Computed values

compound, space group, system, method, calculated electronic band gap [eV]
ZrTiSSe3, Pm, "+1.5% [001] uniaxial strain, lateral dimensions fixed", HSE12s, 0.61
HgF, I4/mmm, -, r²SCAN+D3(BJ), 1.49
Sc3As2Se, P6_3/mmc, -, mBEEF, 0.00
VCoGe2, P4/nmm, "+1% biaxial strain in the (001) plane, other dimensions held", DFT-HSE06, 0.00